Formula & Symmetry & System & Method & Calculated band gap [eV] & experiment \\
\hline
orthorhombic yttrium orthotantalate & Cmmm, no. 65 & constrained to the ScTaO₄ lattice & HSE06 & 4.43 & unstrained YTaO4 (phase not stated): optical gap 5.2 eV (luminescence excitation spectrum) \\